First-principles data

crystal	space group	method	result
Ga3AsTe3	Pmn2_1	r²SCAN+rVV10 shifted to the HSE06 gap	theoretical onset above band gap 0.51 eV; onset of direct absorption at 10 per μm 2.27 eV; direct absorption at 589 nm 4.8 per μm; efficiency of an ideal solar cell 0.5 μm thick by direct absorption 17.7 %
Mn2O2Se	I4/mmm	r2SCAN	mean interband ε2 from 800 to 2500 nm 4.0